formula; space group; case; theory; remark; result
WC-type MoP; -; (11-20)-oriented surface, film thickness 8.1 Å; optB86b-vdW; -; electron work function 4.8 eV
LiMg2Ga; Fm-3m; -; DFT (PBE); doubtful: the k-mesh, or the interpolation on it, may be too coarse; electronic DOS in a window of about ±0.4 eV centered on the Fermi energy 0.208 states/eV per atom